Simulation summary

DD-RSH-CAM gives the H(i) defect in Mg4TeSe3 (R3m, rhombohedral) a trap level E_t − E_v (+/−) of 1.46 eV and a trap depth E_c − E_t (+/−) of 1.77 eV.